## otherwise H-covered Si(001)-2×1, reaction SiH3Cl(g) → SiH3* + Cl* (dissociative adsorption) at neighbouring atoms of two dimers in one row (bare Si and bare Si), 2.36 nm² cell
r²SCAN+rVV10 results
interatomic distance of the newly created Si-Si bond in the reaction product: 2.34 Å
length of the newly formed Cl-Si bond in the product: 2.09 Å